DFT results

Within r2SCAN+rVV10, the reaction Co* + 2 Htfac(g) → Co(tfac)2(g) + H2(g) (tfac = trifluoroacetylacetonate) at the added Co atom (originally bonded to 3 Co) on Co(0001) with an adatom (1.31 nm² cell) (remark: not checked against measurements; another spin state is close in energy) is found to have an energy change of the overall reaction per etched atom of -0.61 eV.
Within HSE06 on r2SCAN geometries, an O atom (bonded to 2 In and 2 Zn at 1.96 to 2.41 Å) in a-InGaZnO<sub>4</sub> model prepared by cooling at 3 K/ps (quenched sample no. 2, free of defects) (remark: such values missed their lab check; a learned potential made the glass) is found to have a ¹⁷O quadrupolar coupling constant C_Q of 2.58 MHz.
TiI4 adsorbed on bare RuAl(110) (coverage 1.00 per nm², intact) was studied in r2SCAN+rVV10 (remark: this method missed its lab check; partly dissociated, with a bond stretched by over 18%; at best metastable, as a reacted form is lower in r2SCAN+rVV10), where its E<sub>ad</sub> (negative values indicate attraction to the surface) equals -5.19 eV.
the Cl⁻ + HfCl<sub>2</sub>(OCH<sub>2</sub>CF<sub>3</sub>)⁺ (rearranged) ion-pair channel of gas-phase HfCl<sub>3</sub>(OCH<sub>2</sub>CF<sub>3</sub>) under electron impact was studied in ωB97M-V//ωB97X-D3(BJ) (remark: not checked against measurements), where its 0 K thermochemical limit for the reaction equals 8.34 eV.